{"formula": "MgPbSe4Zn2", "sg": "I-42m, tetragonal", "xc": "MACE-MPA-0 (machine-learned potential)", "C11 [GPa]": 49.42, "C12 [GPa]": 35.20, "C13 [GPa]": 36.82, "C33 [GPa]": 53.45, "C44 [GPa]": -1.10}
{"formula": "In3O2Y6", "sg": "I4/mmm, tetragonal", "xc": "SevenNet-l3i5 (machine-learned potential)", "C11 [GPa]": 121.3, "C12 [GPa]": 77.24, "C13 [GPa]": 47.20, "C33 [GPa]": 101.0, "C44 [GPa]": -6.64}
{"formula": "As2Cu2Th", "sg": "P-3m1, trigonal", "xc": "MACE-MPA-0 (machine-learned potential)", "remark": "doubtful: the cell is unstable against strain in DFT", "C11 [GPa]": 155.1, "C12 [GPa]": 53.65, "C13 [GPa]": 59.22, "C33 [GPa]": 162.8, "C44 [GPa]": -10.24}
{"formula": "InMoN2", "sg": "R-3m, rhombohedral", "xc": "PET-OMAD-S (machine-learned potential)", "C11 [GPa]": 291.3, "C12 [GPa]": 84.39, "C13 [GPa]": 31.01, "C33 [GPa]": 126.2, "C44 [GPa]": -6.57}
{"formula": "ZrAgF6", "sg": "Fm-3m", "xc": "PET-MAD-S 1.6 (machine-learned potential)", "C11 [GPa]": 23.18, "C12 [GPa]": 97.85, "C44 [GPa]": 5.18}
{"formula": "HfNb6P4", "sg": "P-6m2", "xc": "r²SCAN", "remark": "doubtful: the cell is unstable against strain in DFT", "C11 [GPa]": 203.8, "C12 [GPa]": 266.5, "C13 [GPa]": 144.8, "C33 [GPa]": 262.9, "C44 [GPa]": 83.10}
{"formula": "Ca6Sr", "sg": "R-3, rhombohedral", "xc": "PET-OMat-S (machine-learned potential)", "C11 [GPa]": 28.63, "C12 [GPa]": 11.17, "C13 [GPa]": 5.60, "C33 [GPa]": 33.58, "C44 [GPa]": 4.18}
{"formula": "Cu2O", "sg": "Fm-3m, cubic", "xc": "HSE06", "remark": "doubtful: the cell is unstable against strain in DFT", "C11 [GPa]": 165.6, "C12 [GPa]": 102.2, "C44 [GPa]": -3.80}
{"formula": "ZrPdAuPb", "sg": "F-43m", "xc": "PBEsol", "remark": "doubtful: the cell is unstable against strain in DFT", "C11 [GPa]": 120.6, "C12 [GPa]": 136.7, "C44 [GPa]": 45.22}
{"formula": "InGa6N5As2", "sg": "R3m", "xc": "MACE-MPA-0 (machine-learned potential)", "C11 [GPa]": 142.2, "C12 [GPa]": 52.52, "C13 [GPa]": 20.87, "C33 [GPa]": 80.23, "C44 [GPa]": -0.45}
{"formula": "Pb3Ge3Si2", "sg": "R3m", "xc": "PET-OMat-S (machine-learned potential)", "C11 [GPa]": 64.33, "C12 [GPa]": 24.78, "C13 [GPa]": 34.49, "C33 [GPa]": 80.49, "C44 [GPa]": -3.02}
{"formula": "PtCuNi", "sg": "P3m1", "xc": "SevenNet-0 (machine-learned potential)", "C11 [GPa]": 293.3, "C12 [GPa]": 180.0, "C13 [GPa]": 109.5, "C33 [GPa]": 270.7, "C44 [GPa]": -50.18}
{"formula": "AuGe3Sc2", "sg": "P3m1, trigonal", "xc": "PET-MAD-S 1.6 (machine-learned potential)", "C11 [GPa]": 111.1, "C12 [GPa]": 117.2, "C13 [GPa]": 69.17, "C33 [GPa]": 95.53, "C44 [GPa]": 37.33}
{"formula": "CoRu3W4", "sg": "I4/mmm, tetragonal", "xc": "SevenNet-0 (machine-learned potential)", "C11 [GPa]": 282.2, "C12 [GPa]": 282.3, "C13 [GPa]": 285.1, "C33 [GPa]": 377.6, "C44 [GPa]": 50.28}
{"formula": "Sr3Ta2O8", "sg": "R-3m", "xc": "SevenNet-0 (machine-learned potential)", "C11 [GPa]": 102.7, "C12 [GPa]": 48.10, "C13 [GPa]": 70.50, "C33 [GPa]": 195.8, "C44 [GPa]": -5.66}
{"formula": "bcc Ni", "xc": "EAM (force field)", "remark": "doubtful: the cell is unstable against strain in DFT", "C11 [GPa]": 45.86, "C12 [GPa]": 114.0, "C44 [GPa]": 91.97}
{"formula": "Pb4Se5Zn", "sg": "R-3m, rhombohedral", "xc": "MACE-MPA-0 (machine-learned potential)", "C11 [GPa]": 41.18, "C12 [GPa]": 61.87, "C13 [GPa]": 39.62, "C33 [GPa]": 75.21, "C44 [GPa]": 18.27}
{"formula": "BiPPd12Y2", "sg": "I4/mmm, tetragonal", "xc": "SevenNet-0 (machine-learned potential)", "C11 [GPa]": 109.4, "C12 [GPa]": 154.1, "C13 [GPa]": 89.75, "C33 [GPa]": 144.3, "C44 [GPa]": 26.96}
{"formula": "SrSc2S4", "sg": "I422", "xc": "HSE06", "remark": "doubtful: the cell is unstable against strain in DFT", "C11 [GPa]": 48.56, "C12 [GPa]": 13.03, "C13 [GPa]": 12.22, "C33 [GPa]": 126.0, "C44 [GPa]": -1.16}
{"formula": "S4VY", "sg": "I41/a, tetragonal", "xc": "PET-OMAD-S (machine-learned potential)", "C11 [GPa]": 105.8, "C12 [GPa]": 62.01, "C13 [GPa]": 58.08, "C33 [GPa]": 97.12, "C44 [GPa]": 16.74}
{"formula": "Pb3S4Zn", "sg": "R-3m, rhombohedral", "xc": "PET-MAD-S 1.6 (machine-learned potential)", "C11 [GPa]": 63.90, "C12 [GPa]": 72.71, "C13 [GPa]": 50.71, "C33 [GPa]": 105.2, "C44 [GPa]": 27.39}
{"formula": "Li2Se", "sg": "Pn-3m", "xc": "HSE06", "remark": "doubtful: the cell is unstable against strain in DFT", "C11 [GPa]": 18.04, "C12 [GPa]": 22.03, "C44 [GPa]": 5.96}
{"formula": "TiTaFePt", "sg": "F-43m", "case": "on the lattice of TiTaFeCo", "xc": "MACE-MPA-0 (machine-learned potential)", "C11 [GPa]": 264.4, "C12 [GPa]": 336.5, "C44 [GPa]": 71.30}
{"formula": "Na2I3BrF2", "sg": "I4mm", "xc": "PET-MAD-S 1.6 (machine-learned potential)", "C11 [GPa]": 21.16, "C12 [GPa]": 22.18, "C13 [GPa]": 7.70, "C33 [GPa]": 39.48, "C44 [GPa]": 6.57}